Relaxed structures from a DFT study of amorphous Ti30Si45C25; melt-quenched

They can include metastable forms, forms that only their symmetry keeps from distorting, and reference structures, such as a clean host or a free molecule. Many lattices were held, and may come from another functional. Learned potentials proposed many of the starting structures, and made any amorphous part.

A cell of the glass (35 C, 63 Si and 42 Ti atoms), relaxed in PBEsol with its volume free:
140
Lattice="12.1963 0 0 0 12.1963 0 0 0 12.1963" pbc="T T T"
Ti 9.91 0.572 0.149
C 6.808 7.754 0.115
Ti 6.87 0.568 0.161
Ti 10.7 6.529 0.295
Ti 0.315 9.439 0.253
Ti 5.986 9.715 0.316
C 11.123 11.137 0.268
Ti 3.761 3.984 0.618
C 3.226 6.107 0.608
C 1.594 11.491 0.86
Si 8.443 2.592 1.001
Ti 0.784 4.43 1.107
C 1.886 6.257 1.11
Si 10.106 9.692 1.146
Ti 2.339 1.354 1.187
Si 11.822 2.045 1.244
Si 8.799 5.097 1.155
Ti 5.211 6.556 1.155
Si 4.745 11.934 1.187
C 5.62 4.469 1.291
Ti 2.881 8.195 1.31
C 4.064 10.081 1.364
Si 8.051 10.864 1.413
Si 7.38 7.787 1.917
Ti 6.012 2.602 1.957
C 2.427 3.449 2.114
Si 0.476 6.99 2.142
Ti 12.034 11.78 2.108
Si 10.821 4.511 2.216
C 6.927 9.579 2.226
Si 2.491 10.725 2.347
Si 6.846 5.189 2.446
Si 9.686 7.524 2.528
Si 7.98 0.794 2.558
Ti 2.907 5.591 2.819
Si 0.628 9.294 2.795
C 3.996 7.453 2.931
C 1.466 3.843 3.135
Ti 5.011 9.256 3.099
Si 4.597 0.496 3.404
Si 10.226 1.187 3.397
Si 1.109 1.112 3.711
Si 7.474 10.375 3.823
C 5.268 2.204 3.867
Ti 8.669 4.135 3.861
Ti 3.301 2.936 3.967
C 10.744 4.624 4.068
C 0.984 2.949 4.197
C 7.049 5.422 4.24
Si 10.626 11.101 4.198
Ti 5.26 6.564 4.324
Ti 2.232 7.994 4.331
C 9.23 9.881 4.342
C 4.153 4.813 4.363
Si 6.802 1.402 4.557
Ti 0.577 5.157 4.645
Si 10.22 6.365 4.614
Ti 1.037 10.972 4.737
Si 11.31 2.996 4.871
Ti 5.848 3.842 4.951
C 9.784 0.368 5.126
Si 3.49 10.028 5.142
Si 3.135 0.208 5.192
C 7.855 2.836 5.295
Ti 5.684 11.291 5.399
Si 2.982 5.789 5.464
Si 6.457 8.657 5.518
Si 9.061 8.589 5.62
Ti 7.907 6.431 5.747
Si 12.128 7.608 5.68
Ti 8.593 11.11 6.055
C 7.121 0.42 6.245
Si 8.737 1.504 6.224
Ti 1.725 2.012 6.219
C 0.265 10.849 6.65
Ti 11.202 0.454 6.72
Si 3.599 7.717 6.701
Si 1.47 9.379 6.656
Si 7.542 4.025 6.831
Si 4.191 3.074 6.94
Si 1.962 4.36 6.972
Si 9.71 5.129 7.016
C 9.424 9.547 7.19
Si 12.095 5.807 7.26
Si 6.058 6.266 7.32
Si 5.043 9.704 7.259
Si 3.817 0.692 7.473
Ti 11.497 3.343 7.527
C 9.729 1.881 7.719
Si 11.099 10.204 7.673
Si 6.16 0.021 7.787
C 0.415 1.559 7.768
Ti 10.403 7.738 7.812
Ti 1.428 12.002 8.215
Ti 3.9 5.517 8.289
Ti 1.343 7.556 8.45
Si 2.972 9.978 8.527
Si 8.366 6.418 8.61
Si 8.998 0.33 8.7
C 4.669 3.495 8.746
Si 8.573 9.768 8.837
C 10.792 11.664 8.786
Ti 8.838 3.425 8.934
C 11.825 8.993 8.936
Si 1.657 2.324 8.966
Si 6.296 4.385 9.119
Si 1.519 4.985 9.302
Si 6.32 9.732 9.332
Ti 11.222 1.486 9.448
Si 5.465 7.523 9.377
C 10.804 3.517 9.478
Ti 5.668 1.752 9.588
Ti 11.131 5.478 9.63
C 11.996 11.686 9.612
C 2.653 6.484 9.811
Si 0.884 10.054 9.881
Si 3.281 0.503 9.994
Si 3.249 8.284 10.142
Si 3.613 3.414 10.285
Si 11.359 7.861 10.354
Si 8.209 1.68 10.645
Ti 10.53 10.392 10.575
Si 5.336 11.505 10.618
Si 8.754 5.538 10.918
Ti 8.459 8.152 10.926
C 0.75 4.493 11.009
Si 4.004 5.848 11.017
Si 6.487 6.338 11.128
Si 8.07 10.922 11.165
Si 1.039 2.578 11.331
Ti 1.248 6.717 11.446
Ti 0.44 0.02 11.493
C 11.439 1.76 11.546
Ti 10.339 3.486 11.505
Ti 6.851 3.842 11.639
C 11.842 5.135 11.623
C 2.115 8.742 11.559
C 10.371 8.596 11.8
Ti 2.961 10.64 11.786
Si 4.663 1.787 11.973
